DFT results

At the r2SCAN meta-GGA level, bixbyite dysprosium oxide shows a theoretical density of 8.33 g cm⁻³ and an energy above the convex hull of competing phases of -613 meV per atom. Experimentally, it has a density of 8.17 g/cm³ (cubic, theoretical density).
According to r2SCAN meta-GGA, LuCuTeSe in P3m1 has an electronic dielectric permittivity εel (r2SCAN meta-GGA) of 9.34.